- zinc-blende magnesium telluride: r2SCAN+rVV10 E_f -1.03 eV/atom [experiment: MgTe (wurtzite, P63mc): formation enthalpy -209.2 kJ/mol (298 K)]
- InGaAsP (Cc): r2SCAN+rVV10 E_f -0.41 eV/atom
- TmCoIn5 (P4/mmm): r²SCAN E_f -0.28 eV/atom
- orthorhombic perovskite CaVO3: r²SCAN E_f -3.02 eV/atom
- Sc3MgCo2 (P4/mmm): r²SCAN E_f -0.26 eV/atom
- D8₈ Mn5Si3: r²SCAN E_f -0.38 eV/atom [experiment: formation enthalpy -48 kcal/mol (D88, 298 K)]
- ZrSi2O6 (C2/c): r²SCAN E_f -3.23 eV/atom
- Fe6CoGe (R-3m): r²SCAN E_f -0.08 eV/atom
- Li3CuO3 (P42/mnm), spin polarization neglected: r2SCAN+U E_f -1.69 eV/atom
- spinel cobalt gallate: r2SCAN+U E_f -1.96 eV/atom
- TiMnH4 (P4/mmm): r²SCAN E_f -0.29 eV/atom
- Pb8Ti8O23 (Pm): r2SCAN+U E_f -2.48 eV/atom